First-principles data

compound & symmetry & case & method & result \\
\hline
SrNi2Al9 & P6/mmm & (20-21) surface, ending in NiAl over 2 Al & r2SCAN & change in distance of the outermost Ni atoms from the slab midplane on relaxation -0.17 Å; change in distance of the outermost Al atoms from the slab midplane on relaxation -0.27 Å \\
Y$_{3}$PTe$_{2}$ & C2/m, #12 & (10-1) slab, top layer Y, then YPTe$_{2}$ & r2SCAN+rVV10 & change in distance of the outermost Y atoms from the slab midplane on relaxation -0.35 Å \\